Computed values

With HSE06 on r²SCAN geometries, we obtain for an O atom (bonded to 1 In, 1 Ga and 1 Zn; 1.96 Å from the defect) at an O vacancy holding two H (charge +2; as one H on metal and a hydroxyl; the missing O was bonded to 2 In, 1 Ga and 1 Zn; nearest metals Ga at 1.7 Å, Zn at 2.0 Å, In at 2.6 Å, In at 2.9 Å and Ga at 3.1 Å) in low-density amorphous InGaZnO4 (5.53 g/cm³) (remark: such values missed their lab check; a learned potential made the glass) a ¹⁷O quadrupolar coupling constant C_Q of -4.76 MHz.